First-principles data

Compound  Space group  Case  Method  Result
tetragonal Ir4MgSr2Ge3  P-4m2  lithium substituting for magnesium (LiMg), 1-in-4 replacement  DFT (r2SCAN)  D(E) averaged from about 0.4 eV below to about 0.4 eV above E_F 0.347 states/eV per atom
orthorhombic PtZr5  Cmmm  -  DFT (r2SCAN)  D(E) averaged from about 0.4 eV below to about 0.4 eV above E_F 1.046 states/eV per atom
tetragonal In3NiPd2  P4/mmm  -  DFT-LDA  D(E) averaged from about 0.4 eV below to about 0.4 eV above E_F 0.404 states/eV per atom
trigonal PbPtAsO6  P312  neutral lithium at an interstitial site (Li_{i}), calculated in a cell of 27 atoms  DFT (PBEsol)  D(E) averaged from about 0.4 eV below to about 0.4 eV above E_F 0.298 states/eV per atom
tetragonal iron disilicide  -  calcium substituting for iron (CaFe), 1-in-8 replacement  PBEsol+SOC  D(E) averaged from about 0.4 eV below to about 0.4 eV above E_F 0.482 states/eV per atom; total magnetic moment per cell 2.438 Bohr magnetons; maximum atom-resolved spin moment 0.591 Bohr magnetons; max. abs. orbital moment on a single atom 0.011 Bohr magnetons
monoclinic Ni2Hf3Si4  C2/m  germanium substituting for silicon (GeSi) (3-fold site), 1-in-12 replacement  DFT (r2SCAN)  D(E) averaged from about 0.4 eV below to about 0.4 eV above E_F 0.355 states/eV per atom
CoAsS  Pmn21  -  r2SCAN+rVV10  D(E) averaged from about 0.4 eV below to about 0.4 eV above E_F 0.084 states/eV per atom
tetragonal Pt12Mg3Ge  P4/mmm  -  HISS  D(E) averaged from about 0.4 eV below to about 0.4 eV above E_F 0.523 states/eV per atom
Au9CuIn2  P4/mmm  Ga substituting for Au (site 4 of 4), 1 in 18  SOGGA11  D(E) averaged from about 0.4 eV below to about 0.4 eV above E_F 0.286 states/eV per atom
orthorhombic WNb2TaS8  Pmm2  chlorine substituting for sulfur (ClS) (next to 1 Nb and 2 Ta), 1-in-16 replacement  DFT (PBEsol)  D(E) averaged from about 0.4 eV below to about 0.4 eV above E_F 0.448 states/eV per atom
orthorhombic CdRh2Ba  Pmmn  -  DFT (PBEsol)  D(E) averaged from about 0.4 eV below to about 0.4 eV above E_F 0.903 states/eV per atom
orthorhombic Al2In2NAs3  Amm2  neutral vacancy on the arsenic sublattice (VAs) (site 2 of 2), calculated in a cell of 32 atoms  MS1  D(E) averaged from about 0.4 eV below to about 0.4 eV above E_F 0.088 states/eV per atom
tetragonal Pd3Ge  I4/mcm  -  DFT (r2SCAN)  D(E) averaged from about 0.4 eV below to about 0.4 eV above E_F 0.297 states/eV per atom
tetragonal Al3Ru2  I4/mmm  cobalt substituting for aluminum (CoAl) (next to 6 Al and 8 Ru), 1-in-15 replacement  DFT (PBEsol)  D(E) averaged from about 0.4 eV below to about 0.4 eV above E_F 0.440 states/eV per atom; spin polarization near the Fermi level -19.47 %; total magnetic moment per cell 0.981 Bohr magnetons; maximum atom-resolved spin moment 1.074 Bohr magnetons
tetragonal Ir2Hf2Ca  I4/mmm  -  DFT (PBEsol)  D(E) averaged from about 0.4 eV below to about 0.4 eV above E_F 0.592 states/eV per atom
Hf2RuGe2  P4/mbm  -  DFT-LDA  D(E) averaged from about 0.4 eV below to about 0.4 eV above E_F 0.404 states/eV per atom
Zr4Co3NiSi4  Pm  -  MS-PBEl  D(E) averaged from about 0.4 eV below to about 0.4 eV above E_F 0.654 states/eV per atom
orthorhombic AlMoSr4O8  Cmmm  neutral native aluminum interstitial (Al_{i}), calculated in a cell of 28 atoms  DFT (PBEsol)  D(E) averaged from about 0.4 eV below to about 0.4 eV above E_F 0.154 states/eV per atom; spin polarization near the Fermi level 97.38 %; total magnetic moment per cell 5 Bohr magnetons
trigonal Ge2Te3  P-31m  -  hybrid DFT (HSE06)  D(E) averaged from about 0.4 eV below to about 0.4 eV above E_F 0.295 states/eV per atom
rhombohedral InMg2N  R-3m  neutral vacancy on the indium sublattice (VIn), calculated in a cell of 28 atoms  optB88-vdW  D(E) averaged from about 0.4 eV below to about 0.4 eV above E_F 0.264 states/eV per atom
ZrRuFeSn  P-43m  -  OFR2  D(E) averaged from about 0.4 eV below to about 0.4 eV above E_F 0.320 states/eV per atom
tetragonal In2ZnZr3  P4/mmm  neutral vacancy on the zinc sublattice (VZn), calculated in a cell of 24 atoms  optPBE-vdW  D(E) averaged from about 0.4 eV below to about 0.4 eV above E_F 0.789 states/eV per atom
Ti4MoWCr6  I4/mmm  -  BEEF-vdW  D(E) averaged from about 0.4 eV below to about 0.4 eV above E_F 1.397 states/eV per atom; enthalpy of mixing ΔH_mix from the P4/mmm end members Ti2WCr3 and Ti2MoCr3 4.973 meV atom⁻¹
orthorhombic Si4C3Ge  Pmm2  nitrogen substituting for carbon (NC) (site 2 of 2), N doping level: 16.7%  DFT-LDA  D(E) averaged from about 0.4 eV below to about 0.4 eV above E_F 0.148 states/eV per atom
cubic NiCo4Nb  F-43m  -  DFT (PBEsol)  D(E) averaged from about 0.4 eV below to about 0.4 eV above E_F 1.460 states/eV per atom; spin polarization near the Fermi level -54.45 %; maximum atom-resolved spin moment 1.008 Bohr magnetons
Mg2PtPd3  Cmmm  neutral Pt-on-Mg antisite, 36-atom cell  hybrid DFT (HSE06)  D(E) averaged from about 0.4 eV below to about 0.4 eV above E_F 0.344 states/eV per atom
tetragonal Ni2Pt2Co  I4mm  -  EV93  D(E) averaged from about 0.4 eV below to about 0.4 eV above E_F 1.233 states/eV per atom; spin polarization near the Fermi level -56.94 %; maximum atom-resolved spin moment 1.892 Bohr magnetons
C15 Cr2Ti  -  antimony substituting for titanium (SbTi), Sb doping level: 25%  r2SCAN+SOC  D(E) averaged from about 0.4 eV below to about 0.4 eV above E_F 0.619 states/eV per atom
cubic RuMnTiSi  F-43m  -  r2SCAN-L  D(E) averaged from about 0.4 eV below to about 0.4 eV above E_F 0.740 states/eV per atom; spin polarization near the Fermi level -75.70 %; maximum atom-resolved spin moment 1.028 Bohr magnetons
monoclinic Al7Ag5Y  C2  -  DFT (r2SCAN)  D(E) averaged from about 0.4 eV below to about 0.4 eV above E_F 0.240 states/eV per atom
trigonal Zn3Cu2AuHf3  P31m  neutral vacancy on the copper sublattice (VCu), calculated in a cell of 27 atoms  DFT (r2SCAN)  D(E) averaged from about 0.4 eV below to about 0.4 eV above E_F 0.606 states/eV per atom
monoclinic Sn4Cu3CoAg2Ni6  Cm  -  DFT (PBEsol)  D(E) averaged from about 0.4 eV below to about 0.4 eV above E_F 0.680 states/eV per atom; spin polarization near the Fermi level -13.37 %; maximum atom-resolved spin moment 0.722 Bohr magnetons; enthalpy of mixing ΔH_mix from the Pm end members Ni3AgCu2Sn2 and Ni3AgCo2Sn2 9.399 meV atom⁻¹